Calculated properties

a-InGaZnO4, O atom (bonded to 1 In, 1 Ga and 2 Zn; 3.46 Å from the defect) at an O vacancy (charge 0; the missing O was bonded to 1 In, 1 Ga and 1 Zn; nearest metals In at 1.4 Å, Ga at 1.6 Å, Zn at 2.3 Å, Zn at 2.8 Å and Zn at 3.0 Å) | r2SCAN (remark: not checked against measurements; a learned potential made the glass; with the core hole its sign may differ) | initial-state O 1s binding energy relative to the average for oxygen in the defect-free film: 0.58 eV | initial-state chemical shift of the O 1s XPS binding energy from the same atom's defect-free value: 0.01 eV
In-Ga-Zn oxide (amorphous, 2:1:1 metal atomic ratio), O atom (bonded to 2 In and 2 Zn; 2.72 Å from the defect) at an O vacancy (charge 0; the missing O was bonded to 2 In, 1 Ga and 1 Zn; nearest metals Ga at 1.7 Å, In at 2.0 Å, In at 2.2 Å, Zn at 2.2 Å and Zn at 3.1 Å) | r2SCAN (remark: not checked against measurements; a learned potential made the glass; it may ionize in a larger cell; with the core hole its sign may differ) | initial-state O 1s binding energy relative to the average for oxygen in the defect-free film: -0.38 eV | initial-state chemical shift of the O 1s XPS binding energy from the same atom's defect-free value: 0.27 eV
In-Ga-O in the amorphous phase (In:Ga at. ratio 3:1), O atom (bonded to 2 In and 2 Ga; 3.06 Å from the defect) at an O vacancy (charge 0; the missing O was bonded to 2 In and 1 Ga; nearest metals Ga at 1.6 Å, In at 2.2 Å, In at 2.6 Å, Ga at 3.0 Å and In at 3.6 Å) | r2SCAN (remark: not checked against measurements; a learned potential made the glass; with the core hole its sign may differ) | initial-state O 1s binding energy relative to the average for oxygen in the defect-free film: 0.35 eV | initial-state chemical shift of the O 1s XPS binding energy from the same atom's defect-free value: -0.07 eV
amorphous In-Ga-Zn oxide (In:Ga:Zn = 4:1:1), O atom (bonded to 1 Ga and 3 Zn; 3.29 Å from the defect) at an O vacancy (charge +2; the missing O was bonded to 1 In, 1 Ga and 2 Zn; nearest metals In at 2.3 Å, Zn at 2.4 Å, Zn at 2.5 Å, Ga at 3.1 Å and Zn at 3.2 Å) | r2SCAN (remark: not checked against measurements; a learned potential made the glass; includes a lasting rearrangement of the glass; without the cell's charged background, about 0.2 eV higher per unit of positive charge; with the core hole its sign may differ) | initial-state O 1s binding energy relative to the average for oxygen in the defect-free film: -0.01 eV | initial-state chemical shift of the O 1s XPS binding energy from the same atom's defect-free value: -0.29 eV
In-Ga-Zn oxide (amorphous, 5:1:6 metal atomic ratio), O atom (bonded to 2 In and 2 Zn; 3.09 Å from the defect) at an O vacancy (charge 0; the missing O was bonded to 2 In and 2 Zn; nearest metals In at 1.4 Å, Zn at 2.2 Å, Zn at 2.6 Å, Zn at 2.6 Å and In at 2.7 Å) | r2SCAN (remark: not checked against measurements; a learned potential made the glass; with the core hole its sign may differ) | initial-state O 1s binding energy relative to the average for oxygen in the defect-free film: 0.33 eV | initial-state chemical shift of the O 1s XPS binding energy from the same atom's defect-free value: 0.13 eV
amorphous Ga-Zn oxide (Ga:Zn = 2:1), O atom (bonded to 2 Ga and 1 Zn; to 2 Ga and 2 Zn without the defect; 2.92 Å from the defect) at an O vacancy holding one H (charge +1; as H on metal; the missing O was bonded to 2 Ga and 1 Zn; nearest metals Ga at 1.8 Å, Zn at 2.2 Å, Ga at 2.8 Å, Ga at 3.1 Å and Ga at 3.3 Å) | r2SCAN (remark: not checked against measurements; a learned potential made the glass; without the cell's charged background, about 0.2 eV higher per unit of positive charge; with the core hole its sign may differ) | initial-state O 1s binding energy relative to the average for oxygen in the defect-free film: -0.59 eV | initial-state chemical shift of the O 1s XPS binding energy from the same atom's defect-free value: -0.17 eV
In-Ga-O in the amorphous phase (In:Ga at. ratio 2:1), O atom (neighbours Ga at 1.89 Å (which has 4 O), Ga at 1.94 Å (4 O), In at 2.39 Å (6 O); 3.24 Å from the defect) at an O vacancy (charge 0; the missing O was bonded to 1 In and 2 Ga; nearest metals In at 1.7 Å, Ga at 1.8 Å, Ga at 2.5 Å, Ga at 3.3 Å and In at 3.4 Å) | r2SCAN (remark: not checked against measurements; a learned potential made the glass; includes a lasting rearrangement of the glass; with the core hole its sign may differ) | initial-state O 1s binding energy relative to the average for oxygen in the defect-free film: 0.68 eV | initial-state chemical shift of the O 1s XPS binding energy from the same atom's defect-free value: 0.86 eV
amorphous Ga2O3, O atom (bonded to 3 Ga; to 4 Ga without the defect; 2.19 Å from the defect) at an O vacancy (charge +2; the missing O was bonded to 3 Ga; nearest metals Ga at 2.1 Å, Ga at 2.4 Å, Ga at 3.0 Å, Ga at 3.2 Å and Ga at 3.5 Å) | r2SCAN (remark: not checked against measurements; a learned potential made the glass; the structure isn't a minimum in HSE06; includes a lasting rearrangement of the glass; without the cell's charged background, about 0.2 eV higher per unit of positive charge; with the core hole its sign may differ) | initial-state O 1s binding energy relative to the average for oxygen in the defect-free film: 0.17 eV | initial-state chemical shift of the O 1s XPS binding energy from the same atom's defect-free value: 0.19 eV